| Crystal | Space group | Case | Theory | Remark | Result |
|---|---|---|---|---|---|
| Mg2V2O7 | P-1 | Mo on V's site, site 2i at 0.46 0.15 0.36 | r²SCAN with HSE06 band edges | further charges may be stable | emission width at 300 K (hole capture at charge 0) 0.56 eV |
| BeAl2SiN4 | I-42m | N vacancy | r²SCAN with HSE06 band edges | - | emission width at 300 K (electron capture at charge +2) 0.71 eV |
| O25 Ta9 V1 | I-4, tetragonal | O-site F, 8g (0.18, 0.78, 0.01) | r²SCAN with HSE06 band edges | further charges may be stable | emission width at 300 K (hole capture at charge 0) 0.71 eV |
| Br6 Ca1 Li1 Y1 | P-31c, trigonal | Ca antisite on the Y site | r²SCAN+rVV10 with HSE06 band edges | further charges may be stable | emission width at 300 K (electron capture at charge 0) 0.64 eV |
| As1 F1 Sr1 Zn1 | P4/nmm, tetragonal | F antisite on the As site | r²SCAN with HSE06 band edges | further charges may be stable | emission width at 300 K (electron capture at charge +2) 0.42 eV |
| Ga4 O7 Sn1 | Pmn2_1, orthorhombic | Ga interstitial | r²SCAN with HSE06 band edges | further charges may be stable | emission width at 300 K (electron capture at charge +3) 0.59 eV |
| A-type Y2O3 | - | O-site C, 1a position with (x, y, z) = (0, 0, 0) | r²SCAN with HSE06 band edges | further charges may be stable | emission width at 300 K (electron capture at charge 0) 0.59 eV |
| zincblende MgS | - | Mg-site Cu | r²SCAN with HSE06 band edges | - | emission width at 300 K (electron capture at charge 0) 0.36 eV |